DFT results

AgAl4IrNi2 (space group R-3m, no. 166) | HISS+SOC | electronic DOS in a window of about ±0.2 eV centered on the Fermi energy 0.220 states/eV per atom